Simulation summary

crystal & space group & system & theory & remark & product ρλ of resistivity and mean free path (constant mean free path, along a) [×10⁻¹⁶ Ω m²] & product ρλ of resistivity and mean free path (constant mean free path, along c) [×10⁻¹⁶ Ω m²] & product ρλ of resistivity and mean free path (constant mean free path, from the conductivity's mean over directions) [×10⁻¹⁶ Ω m²] \\
\hline
TlBi$_2$ & No. 191 & geometry optimized at the r²SCAN level & LAK & without dispersion, so weakly bound layers or chains may lie too far apart; the lattice has imaginary phonons at 295 K in one or more functionals & 12.1 & 8.48 & 10.6 \\